protonolysis reaction InCl3(g) + PH3(g) → In(PH2)Cl2(g) + HCl(g)
functional: ωB97M-V//ωB97X-D3(BJ)
Eckart tunneling coefficient of the highest-lying transition state at 100 °C: 1.8
Eckart tunneling coefficient of the highest-lying transition state at 200 °C: 1.4
Eckart tunneling coefficient of the highest-lying transition state at 300 °C: 1.3
Eckart tunneling coefficient of the highest-lying transition state at 400 °C: 1.2

amorphous oxide with a metal composition of In:Ga:Zn = 1:4:1, Ga atom (bonded to 5 O; 3.29 Å from the defect) at interstitial H (charge -1; as H on metal; nearest metals In at 1.8 Å, In at 3.0 Å, Ga at 3.1 Å, Ga at 3.2 Å and Ga at 3.2 Å)
functional: HSE06 on r²SCAN geometries
remark: such values missed their lab check; a learned potential made the glass; usually not the lowest form at this charge; includes a lasting rearrangement of the glass
C_Q(⁷¹Ga): -9.7 MHz

am-Ta2O5 with a surface OH concentration of 4.7 per nm², surface O atom (bonded to H and 3 Ta; 2.5 Å below the adsorbate-free surface's top heavy atom) beside intact adsorbed pyridine, coverage 0.79 per nm²
functional: HSE06 ΔSCF on r²SCAN+rVV10 geometries
remark: its lab check passed, but had no case like this; one small patch, and a learned potential made the glass; the surface is metastable, as it has a lower form
O 1s BE (vs. E_vac of the adsorbate-free surface, one-point calibration to experiment): 536.98 eV
oxygen 1s core-electron binding energy shift (ΔCEBE) from the same level in the substrate: 1.66 eV

zircon-type HfSiO4, (Va_Si + Ti_Hf) complex, charge -3, spin 1/2, about Cs symmetry, nucleus: Hf with 8 O at 1.92 to 2.36 Å, 4.5 Å from the atom with the most spin
functional: r²SCAN on HSE06 geometries
integrated spin magnetization in the atom's Voronoi volume: 0.002 electrons

cubic Al3Sc (Pm-3m, cubic), tantalum atoms randomly occupying scandium lattice sites, 2.9 per 100 lattice sites, or 12% of the Sc sites
functional: r²SCAN on PBEsol geometries
Fermi-level DOS per atom: 0.30 states/(eV atom)

SiO2 on 4H-SiC(1-100), C atom (bonded to 1 H at 1.10 Å and 3 Si at 1.86 to 1.87 Å; bonded to the added H; 1.1 Å into the 4H-SiC from the interface) at interstitial H (charge 0; spin moment 1 μB; 0.1 Å into the 4H-SiC from the interface) in a stack
functional: HSE06 ΔSCF
remark: atoms' shifts narrowly missed their lab check; one small model of the interface; the mean of any spin-split line
C 1s core-level shift relative to the same atom in the defect-free structure: -0.15 eV

shorted Hf0.5Zr0.5O2-based FeCAP (Pca21 phase, (001) orientation) with CoSi2(001) electrodes terminated by silicon, 8 cation planes thick, ordered alloy, fluorite-type CoSi2 strained to fit the film, abrupt single-domain model, polarization counted from cubic fluorite, with 1/2 N added for each outermost cation at its top interface, polarized away from the top interface
functional: PBEsol with a finer k-mesh on r²SCAN+rVV10 geometries
remark: the same calculation in HSE06 missed its lab check; the electrode is strained by up to 5.1%
Φn (P pointing away from the interface): 1.02 eV
electron SBH at the interface on the head side of the polarization vector: 1.29 eV
hole SBH at the interface on the tail side of the polarization vector: 2.99 eV
Schottky barrier for holes ΦBp (P toward the contact): 2.72 eV

rock salt ZnO with S on 4.17% of the anion sites, stress-free, Zn48O46S2 cell
functional: DFT-r2SCAN
remark: the same calculation in r2SCAN+rVV10 missed its lab check
energy referenced to the wurtzite polymorph: 247.1 meV per formula unit

Nb-O bond breaking by HCl(aq) in Nb2O5 modeled as a NbO(OH)2-ONbO(OH)2 cluster, 3 further explicit waters, etchant at 1 mol/L, its parts already together, a path on which the metal first binds the new group
functional: ωB97M-V/C-PCM//B3LYP-D4
remark: this method missed its lab check; includes the metal's uptake of water; the metal may hold too few waters; forms with a further bridge, which can be much lower, were left out
ΔG of TS1 for Nb-Cl bond formation at 25 °C with respect to the separate reactants: -67.9 kJ mol⁻¹
relative Gibbs energy ΔG of the intermediate (bond uncleaved, incoming non-water group bound to the metal, 25 °C, separated reactants as zero): -87.2 kJ mol⁻¹
ΔG(isolated reactants → transition state 2) for cleavage of the Nb–O bond at 25 °C: -45.4 kJ mol⁻¹
relative free energy of the product complex (PC) at 25 °C, with the sum of the isolated reactants set to zero: -59.4 kJ mol⁻¹

BI3* → BI2* + I* on Mo(110)
functional: harmonic transition-state theory on r²SCAN+rVV10//rev-vdW-DF2
remark: the same calculation in rev-vdW-DF2 missed its lab check on barriers; no saddle, as the path falls straight to the products; a reactant or product has no intact minimum; further bonds break past the saddle
decadic logarithm of the forward rate coefficient in s⁻¹ at 200 °C: 13.0
decadic logarithm of the forward rate coefficient in s⁻¹ at 300 °C: 13.0
decadic logarithm of the forward rate coefficient in s⁻¹ at 400 °C: 12.9
log10 γ at 300 °C, γ = reaction probability per gas-surface collision: 0.0

bixbyite In2O3 (Ia-3), Br on O's site, net spin 1 μB at charge +2 and 0 μB at charge +1
functional: DD-r²SCAN
remark: such barriers missed their lab check, and real ones can be far lower
classical electron-capture energy barrier from the crossing of the configuration-coordinate curves, initial charge +2: 0.33 eV

WSSe bilayer (SWSe/SeWS from the bottom) with AbA AbA registry, under a vertical pressure of 4 GPa, sites lettered from the bottom, anions in capitals
functional: optB86b-vdW
remark: not checked against measurements; sensitive to the choice of valence shells
total energy (enthalpy under pressure) referenced to AbA BcB stacking: 186.27 meV per unit cell
d_int (distance between the layers' facing atomic planes): 3.438 Å

a-GaZnO (Ga:Zn = 1:2), Ga atom (with a share of the trapped electrons; neighbours O at 1.88, 1.88 and 1.96 Å; nearest metal Zn at 2.37 Å; 1.71 Å from the defect) at an O vacancy (charge 0; the missing O was bonded to 1 Ga and 3 Zn; nearest metals Zn at 1.4 Å, Ga at 1.7 Å, Zn at 2.5 Å, Zn at 2.7 Å and Zn at 2.8 Å)
functional: DFT-r2SCAN
remark: a learned potential made the glass
Δns in the atomic sphere relative to the same atom without the defect: 0.10

cyclo[CH(SiCl2)CHCHCHCH]* → cyclo[CH(SiCl)CHCHCHCH]* + Cl* on the Si-terminated (110) surface of Mo5Si3
functional: harmonic transition-state theory on r²SCAN+rVV10//rev-vdW-DF2
remark: the same calculation in rev-vdW-DF2 missed its lab check on barriers; the barrier may be too low, as DFT didn't follow the whole path
decadic logarithm of the forward rate coefficient in s⁻¹ at 200 °C: 8.2
decadic logarithm of the forward rate coefficient in s⁻¹ at 300 °C: 9.0
decadic logarithm of the forward rate coefficient in s⁻¹ at 400 °C: 9.5
log10 of the site-normalized backward rate constant in s⁻¹ at unit coverages, 300 °C: 5.3

a-InGaZnO4 surface with an areal OH density of 6.9 × 10¹⁴ cm⁻², reaction O-H* + Sn(tBu)(NMe2)3 → O-Sn(tBu)(NMe2)2* + HNMe2 (first ligand exchange), 1.16 nm² cell
functional: transition-state theory on HSE06-D3(BJ)//r²SCAN+rVV10
remark: r2SCAN+rVV10 missed its lab check on barriers; a barrierless path may exist; one patch of a glass that a learned potential made
log_10 k(100 °C) for barrier crossing by the adsorbed reactant (k in s⁻¹): 9.1
log_10 k(200 °C) for barrier crossing by the adsorbed reactant (k in s⁻¹): 9.9
log_10 k(300 °C) for barrier crossing by the adsorbed reactant (k in s⁻¹): 10.5
log_10 k(400 °C) for barrier crossing by the adsorbed reactant (k in s⁻¹): 10.8

a-InZnO (In:Zn = 1:5), O atom (bonded to 4 Zn; 2.73 Å from the defect) at an O vacancy holding two H (charge 0; as two H on metals; the missing O was bonded to 4 Zn; nearest metals Zn at 1.7 Å, Zn at 2.0 Å, Zn at 2.1 Å, Zn at 2.6 Å and In at 3.1 Å)
functional: HSE06 on r²SCAN geometries
remark: such values missed their lab check; a learned potential made the glass
nuclear quadrupole coupling constant C_Q of ¹⁷O: 4.55 MHz

SiH3/m-ZrO2(-111) (clean surface), coverage 0.75 per nm², intact
functional: ωB97M-V//r²SCAN+rVV10
remark: not checked against measurements
adsorption energy, negative when adsorption is favourable: -1.89 eV

gas-phase protolysis MoH2(EtCp)2 + HI → MoH2(EtCp)I + EtCpH, EtCpH: 1-ethylcyclopentadiene
functional: transition-state theory with Eckart tunneling on PBE0-D3(BJ)//ωB97X-D3(BJ)
remark: the same calculation in ωB97M-V missed its lab check on rates
log10(k∞/cm³ molecule⁻¹ s⁻¹) at 100 °C: -36.6
log10(k∞/cm³ molecule⁻¹ s⁻¹) at 200 °C: -31.8
log10(k∞/cm³ molecule⁻¹ s⁻¹) at 300 °C: -28.6
log10(k∞/cm³ molecule⁻¹ s⁻¹) at 400 °C: -26.3

surface-fluorinated monoclinic ZrO2(-111) (F coverage: 18.0 atoms/nm²), reaction Zr(CF3COO)* + 3 F* → Zr vacancy + ZrF3(CF3COO)(g) at a top Zr atom (originally bonded to 6 F; already out on the surface, 6.4 Å from its lattice site), in a rebuilt form of the surface, 1.33 nm² cell
functional: r²SCAN+rVV10
remark: not checked against measurements; a state may be metastable; the surface has many rebuilt forms, and lower ones may exist; the surface is metastable, as it has a lower form
etch product desorption energy: 3.12 eV

cubic RuSi (Pm-3m, cubic), in biaxial tension in (111), equal strains in the plane, free along its normal
functional: DFT-PBEsol
remark: past the first instability in r2SCAN
average in-plane true stress at 6% biaxial strain: 19.7 GPa
average in-plane true stress at 8% biaxial strain: 25.0 GPa
average in-plane true stress at 10% biaxial strain: 29.3 GPa
average in-plane true stress at 12% biaxial strain: 32.6 GPa
average in-plane true stress at 14% biaxial strain: 35.1 GPa
average in-plane true stress at 16% biaxial strain: 36.8 GPa

NH3 adsorbed on Ir(111) with an O precoverage of 9.7 nm⁻², 1.03 nm² cell
functional: RPBE//rev-vdW-DF2
remark: the same calculation in rev-vdW-DF2 missed its lab check on clean surfaces; the layer rearranges into a higher form than its reference, and a lower one may exist; the search may have missed a lower arrangement of the layer
surface binding energy of the adsorbate, Eb (negative if bound): -0.53 eV
adsorption energy relative to that on the clean surface (positive = destabilized): 0.21 eV

aqueous cleavage of the Si-H bond of SiH-H on an edge of a ten-atom cage cut from silicon and capped with H, as on a (100) face (a cluster model of silicon) by water (helped by H3PO4), 3 further explicit waters, etchant at 1 mol/L, direct path with no adduct
functional: r²SCAN-D4/SMD//B3LYP-D4
remark: this method missed its lab check
free energy of the pre-reaction complex with respect to the isolated reactants at 25 °C: 25.8 kJ mol⁻¹
activation free energy ΔG‡ for Si–H scission with Si–O bond formation and 4 H transfers at 25 °C (referenced to infinitely separated reactants): 127.2 kJ mol⁻¹
relative free energy of the product complex (PC) at 25 °C, with the sum of the isolated reactants set to zero: -18.5 kJ mol⁻¹

single WSe2 sheet, one impact of a neutral 25 eV H atom, incident along the normal, on a line that passes 0.51 Å from Se at the top and 1.48 Å from W 1.7 Å below the top, slab at 0 K, depths below the host's highest atom, negative above it
functional: r²SCAN molecular dynamics
remark: the pseudopotentials make the closest collision's repulsion too low; one trajectory, not a mean
slab kinetic energy at 6.2 fs: 0.50 eV
slab kinetic energy at 7.4 fs: 0.59 eV
slab kinetic energy at 7.7 fs: 0.84 eV
slab kinetic energy at 8.9 fs: 1.60 eV
slab kinetic energy at 10.8 fs: 1.58 eV
slab kinetic energy at 13.6 fs: 1.49 eV

acid hydrolysis of the Si–F bond in Si(SiH3)3–F (a cluster model of halogen-etched silicon) by H3O⁺ in aqueous solution, 2 further explicit waters, etchant at 1 mol/L, direct path with no adduct
functional: ωB97M-V/SMD//B3LYP-D4
remark: this method missed its lab check; probably too high, as the hydronium must stay beside the bond
electronic energy of the pre-reaction complex with respect to the separated reactants: -20.1 kJ mol⁻¹
ΔE_elec of the TS relative to the reactant asymptote, Si-O forms, Si-F breaks, one H transfers: 26.4 kJ mol⁻¹
electronic energy change from the isolated reactants to the product complex: 13.8 kJ mol⁻¹